Calculated properties

Formula  Theory  Energy relative to the starting structure [eV]
Si: silicon with 1 As and 1 B added, and 1 Si removed, in charge state −1, structure 78688b  DFT (r2SCAN)  -1.08